{"compound": "thallium chromium iodide (Tl₄CrI₆)", "space_group": "P4/mnc, #128", "method": "r²SCAN+U+rVV10", "electrons per atom (filled shells, Tl 6s)": 1.9, "band centre from the valence band top (filled shells, Tl 6s) [eV]": -4.69, "electrons per atom (filled shells, Tl 6p)": 1.0, "electrons per atom (filled shells, Cr 3d)": 4.7, "band centre from the valence band top (filled shells, Cr 3d) [eV]": -1.91, "electrons per atom (filled shells, I 5p)": 5.3}
{"compound": "Heusler InAg₂Li", "method": "r2SCAN meta-GGA", "states at the Fermi level per eV per atom of its element (Ag 4d)": 0.051, "states at the Fermi level per eV per atom of its element (In 5s)": 0.079, "states at the Fermi level per eV per atom of its element (In 5p)": 0.64}
{"compound": "BiIn2SbO8", "space_group": "Cmmm", "method": "r2SCAN meta-GGA", "mean Bader basin volume (Bi) [Å³]": 13.0, "mean Bader basin volume (In) [Å³]": 11.4, "mean Bader basin volume (Sb) [Å³]": 9.3, "mean Bader basin volume (O) [Å³]": 13.6}
{"compound": "potassium silver uranium sulfide (KAgUS₃)", "space_group": "P2₁/m, #11", "method": "r²SCAN+rVV10", "formation energy [eV/atom]": -1.36}